Simulation summary

formula	space group	system	functional	remark	result
second saddle point along the reaction path for Zr–O bond rupture by HF in water-solvated Zr(OH)3-OZr(OH)3 (cluster model for ZrO2)	-	3 further explicit waters, etchant at 1 mol/L, a path on which the metal first binds the new group; at this point: Zr-O breaks	ωB97M-V/SMD//B3LYP-D4	-	Zr-O Wiberg bond order (bond to the leaving group) 0.05; intrinsic atomic orbital charge on the central Zr 1.83 e; intrinsic atomic orbital charge on the leaving O -0.85 e
a free-standing (-111) film of 6 cation layers cut from monoclinic (P21/c) HfO2	-	bare, doped with 1 Al for Hf and 1 F for O per 44 Å² cell, dopants in the outermost cation layer	r²SCAN+rVV10	this method missed its lab check	segregation energy from the film's middle (negative if favorable) -1.075 eV per Al
TaBr5 + CH3 → TaBr4 + CH3Br (abstraction, gas phase)	-	-	PW6B95-D3(BJ)//ωB97X-D3(BJ)	the same calculation in ωB97M-V missed its lab check on activation energies; strong spin-orbit coupling is left out	activation enthalpy at 298 K (from separated reactants, doublet path) 11.3 kJ/mol
gas-phase reaction TaCl5(NH3) → TaCl5 + NH3	-	-	ωB97M-V//PBE0-D3(BJ)	not checked against measurements	bond dissociation enthalpy at 298 K 117.2 kJ/mol; Gibbs energy of reaction at 298 K and 1 bar 72 kJ/mol; Gibbs energy of reaction at 500 K and 1 bar 42 kJ/mol; Gibbs energy of reaction at 700 K and 1 bar 12 kJ/mol
H* on Ru(0001)	-	H coverage 10.5 atoms/nm² (6 per cell), most weakly bound adatom at its most stable site, the rest staying adsorbed	rev-vdW-DF2	metastable, as a structure with another adatom moved lies lower	vibrational frequency of H in the fixed host (lowest of three modes) 687 cm⁻¹; vibrational frequency of H in the fixed host (middle of three modes) 846 cm⁻¹; vibrational frequency of H in the fixed host (highest of three modes) 1143 cm⁻¹
interstitial O in a stack of amorphous SiO2 between Ru(0001) electrodes with 1.1 more O per nm²	-	located in the electrode at a distance of 3.5 Å from interface #1, areal concentration 10.5×10¹³ cm⁻²	LAK	one site in one model; only its sign was checked against measurements	shift of the electron barrier (positive if the effective work function rises) -0.08 eV
B1 magnesium oxide	-	fluorine–boron defect pair (F_O–B_Mg), charge +1, Cs symmetry, local vibrational mode: the 2nd highest of 3	HSE06 at r²SCAN's lattice	its lab check passed, but had no case like this	harmonic wavenumber 791 cm-1
TaN (tantalum nitride)	P-6m2	WC prototype, isotropic in-plane tensile strain in (10-10), out-of-plane dimension relaxed	DFT-r2SCAN	-	mean in-plane true stress (at 0.8% biaxial strain) 6.36 GPa; mean in-plane true stress (at 2% biaxial strain) 15.2 GPa; mean in-plane true stress (at 4% biaxial strain) 28.1 GPa; mean in-plane true stress (at 6% biaxial strain) 38.4 GPa; mean in-plane true stress (at 8% biaxial strain) 46.4 GPa; mean in-plane true stress (at 10% biaxial strain) 52.3 GPa
otherwise H-saturated Si(110) surface	-	band of the antisymmetric Si-H stretch of SiH3 bonded to Ge (one mode per cell) at the reacting site before the step SiH3* → SiH* + H2(g) (at two bonded surface atoms (Ge-SiH3 and Ge-H)), in-plane cell area of 1.3 nm²	DFT-PBEsol	-	mean length of the stretching bonds 1.501 Å
amorphous InGaZnO4 of low density (5.53 g/cm³)	-	nearest metal to an H on metal at interstitial H (charge -1)	r²SCAN ΔSCF	not checked against measurements; a learned potential made the glass; most sites include a lasting rearrangement of the glass; most sites probably have a lower form	scatter (1σ) of the core-level Ga 2p binding-energy shift (over 7 sites where that is Ga) 0.19 eV
neutral Ca atom interacting with a second neutral Ca atom in vacuum	-	lowest electronic state identified	scalar-relativistic r²SCAN	-	energy of the next electron configuration found above the lowest (1.2 Å apart) 0.05 eV; energy of the next electron configuration found above the lowest (1.3 Å apart) 0.23 eV; energy of the next electron configuration found above the lowest (1.4 Å apart) 0.33 eV; energy of the next electron configuration found above the lowest (1.5 Å apart) 0.38 eV; energy of the next electron configuration found above the lowest (1.6 Å apart) 0.43 eV; energy of the next electron configuration found above the lowest (1.8 Å apart) 0.63 eV
gaseous Ta(NtBu)F2⁻	-	singlet, anion of: (tert-butylimido)difluorotantalum	ωB97X-D3(BJ)	-	Ta-N distance 1.785 Å; Ta-F distance (center to ligand) 1.924 Å; F-Ta-F angle 126 degrees; F-Ta-N angle 117 degrees
gaseous CHBrI⁻	-	singlet, anion of: bromoiodomethyl radical	ωB97X-D3(BJ)	-	Hirshfeld charge on the C atom -0.35 e; Hirshfeld charge on the H atom -0.01 e; Hirshfeld charge on the Br atom -0.30 e; Hirshfeld charge on the I atom -0.33 e
Lu4Ru7Ge6	Im-3m	relaxed using the r2SCAN functional	HSE06 + Boltzmann transport with a constant mean free path	the same calculation in r2SCAN missed its lab check; the mean Hall coefficient's sign depends on the scattering that is assumed	ordinary weak-field Hall coefficient at 295 K (negative if electron-like) 7.43 ×10⁻¹⁰ m³/C
O interstitial in 2:3:1 (In:Ga:Zn) amorphous In-Ga-Zn oxide	-	Fermi level at the CBM, chemical potential set by ½O2, site forming a peroxide-type O–O dimer in the 0 charge state, with In neighbors at 2.16 and 2.26 Å from one atom and 2.16 and 2.24 Å from the other	DFT-r2SCAN	a learned potential made the glass; not checked against measurements, and a related check on crystals missed; a single hole may be bound too weakly; one site in one model	formation energy (charge -1) -0.37 eV
the gas-phase dissociative ionization e⁻ + InH(NEtMe) → InH⁺ + NEtMe + 2 e⁻	-	-	ωB97M-V//ωB97X-D3(BJ)	not checked against measurements	thermochemical threshold energy at 0 K 9.07 eV
Zn(acac)* → Zn* + acac* on the Ni(111) surface	-	acac: acetylacetonate	optB88-vdW//rev-vdW-DF2	the same calculation in rev-vdW-DF2 missed its lab check	activation barrier from the adsorbed reactant 0.52 eV
formation of W((CH3)3CN)* and (CH3)3CN* from W((CH3)3CN)2* on the W(110) slab	-	-	rev-vdW-DF2	this method missed its lab check; no saddle, and the path may rise further	energy of the proposed path's top above the adsorbed reactant 0.79 eV
OH-terminated amorphous TiO2 (4.1 OH nm⁻²)	-	bis(cyclopentadienyl)dimethylhafnium adsorbed, cell footprint 1.46 nm², gas pressure set to 10 Pa	transition-state theory on optB88-vdW//r²SCAN+rVV10	not checked against measurements; one patch of a glass that a learned potential made	log10 of the equilibrium fractional coverage by the intact molecule, ignoring reactions (250 °C) -3.1
intermediate in the aqueous cleavage of the Al-O bond of [Al(OH)3-OSi(OH)3]⁻ (a cluster model of a silicate of Al) by HCl	-	3 further explicit waters, etchant at 1 mol/L, its parts already together, a path on which the metal first binds the new group; at this point: with the bond whole and a new group other than water on the metal	B3LYP-D4/C-PCM	-	Al-O distance (bond to the leaving group) 2.016 Å; Al-Cl distance (new bond) 2.428 Å; angle between the new bond and the bond to the leaving group 179 degrees
the reaction AlH2Cl* → AlHCl* + H* on Al-terminated γ-TiAl(110)	-	-	harmonic transition-state theory on optB88-vdW//rev-vdW-DF2	the same calculation in rev-vdW-DF2 missed its lab check on barriers; a bond is so stretched that an adsorbate may be little more than its pieces	log10 of the forward rate constant in s⁻¹ (200 °C) 11.3; log10 of the forward rate constant in s⁻¹ (300 °C) 11.5; log10 of the forward rate constant in s⁻¹ (400 °C) 11.7
H interstitial in 1:3:6 (In:Ga:Zn) amorphous In-Ga-Zn oxide	-	Zn–H–Zn bridge in charge state 0, bonds of 1.66 and 1.73 Å, min. H···O separation 2.52 Å	DFT-r2SCAN	a learned potential made the glass	Bader charge of H -0.30 e
gas-phase dissociative ionization e⁻ + PtHMe3 → PtMe3⁺ + H + 2 e⁻	-	-	r²SCAN-D4//ωB97X-D3(BJ)	not checked against measurements	thermochemical threshold energy at 0 K 8.80 eV
wurtzite-type AlN with scandium substituted on 8.33% of the cation sites	-	biaxially strained (-3%) (0001) film, single Al44Sc4N48 SQS, coherent polarization reversal through the layered hexagonal phase	DFT (LDA)	the same calculation in r2SCAN+rVV10 missed its lab check; real films switch at far lower fields	intrinsic coercive field from the path's steepest slope (forward) 47.6 MV/cm; intrinsic coercive field from the path's steepest slope (backward) 47.6 MV/cm